Calculated properties

NaSrSb (F-43m) was studied in PBEsol+D3, where its ΔE_f equals -0.8 eV atom⁻¹. V2PdAsS4 (P-3m1) was studied in TM (remark: doubtful: it includes the strain energy of another functional's geometry), where its ΔE_f equals -0.7 eV atom⁻¹. InGaTe2 (I4/mcm) was studied in r²SCAN, where its ΔE_f equals -0.4 eV atom⁻¹. Within SCAN+rVV10, TlPS2TeSe (P1) is found to have a ΔE_f of -0.2 eV atom⁻¹. Within optB86b-vdW, Ba4BiP3O10 (P1) (remark: doubtful: it includes the strain energy of another functional's geometry) is found to have a ΔE_f of -2.5 eV atom⁻¹. Within GGA-PBEsol, MgZrPdAg (F-43m) is found to have a ΔE_f of -0.4 eV atom⁻¹. Within r2SCAN+D3(BJ), HfRuBr6 (P-31m) is found to have a ΔE_f of -1.3 eV atom⁻¹. Mo2RuNi (P4/mmm) was studied in LDA, where its ΔE_f equals 0.0 eV atom⁻¹. Cd3MgSeTe3 (Pmm2) was studied in PET-OMAD-S (machine-learned potential), where its ΔE_f equals -0.5 eV atom⁻¹. Within r²SCAN, stannite Cu2MnGeSe4 is found to have a ΔE_f of -0.5 eV atom⁻¹. Within vdW-DF-C09, KSnH (P21/m) is found to have a ΔE_f of -0.3 eV atom⁻¹. chalcopyrite cadmium germanium phosphide (I-42d) was studied in SevenNet-l3i5 (machine-learned potential), where its ΔE_f equals -0.1 eV atom⁻¹. Experiment gives CdGeP2 (I-42d) a formation enthalpy of -97.2 kJ/mol, or -0.252 eV/atom. Ta3B2 (P4/mbm) was studied in r2SCAN+D3(BJ)+SOC, where its ΔE_f equals -0.8 eV atom⁻¹. Within LDA, RuGe2 (C2/m) is found to have a ΔE_f of -0.3 eV atom⁻¹. Ga2AlTe3 (C2/m) was studied in r2SCAN+D3(BJ), where its ΔE_f equals -0.4 eV atom⁻¹. Within BEEF-vdW, P2Se (P21/m) is found to have a ΔE_f of 0.0 eV atom⁻¹. Within HSE, Sc2Ga (I4/mmm) is found to have a ΔE_f of -0.5 eV atom⁻¹. Ga3AlNAs3 (Pmm2) was studied in rev-vdW-DF2, where its ΔE_f equals -0.2 eV atom⁻¹. MnS (I-4m2) was studied in RPA@r2SCAN (remark: doubtful: it includes the strain energy of another functional's geometry), where its ΔE_f equals -1.1 eV atom⁻¹. Experiment gives MnS (Fm-3m) a formation enthalpy of -214.4 kJ/mol (298 K). Within HSE, zirconia (C2/m) (remark: doubtful: it includes the strain energy of another functional's geometry) is found to have a ΔE_f of -3.5 eV atom⁻¹. Experimentally, ZrO2 (baddeleyite, P21/c) has a formation enthalpy of -258.2 kcal/mol. Within GGA-PBEsol, Al3PAsSb (C2221) is found to have a ΔE_f of -0.4 eV atom⁻¹. PdInSn (P42/mmc) was studied in GGA-PBEsol, where its ΔE_f equals -0.4 eV atom⁻¹. Within HSE, Ta3ZrVN5 (P3m1) is found to have a ΔE_f of -1.2 eV atom⁻¹. Within LDA, Zn3TeN4 (I-42m) (remark: doubtful: it includes the strain energy of another functional's geometry) is found to have a ΔE_f of 0.0 eV atom⁻¹.